DFT results

Crystal	System	Theory	Remark	Free holes per dopant
BP (F-43m) with C replacing 1.56% of the P atoms (6.7×10²⁰ cm⁻³)	periodic dopants in charge state q = 0, undoped lattice parameters from r2SCAN, w/o SOC	DFT (r2SCAN)	not checked against measurements	1
HfS2 (P-3m1) with P on 5.56% of the S sites (1.7×10²¹ cm⁻³)	bulk layered crystal, periodic array of neutral dopants, at the undoped r2SCAN+rVV10 lattice, no spin-orbit coupling	TASK on r2SCAN+rVV10 geometries	not checked against measurements; one dopant per cell can't show mixed charge states	1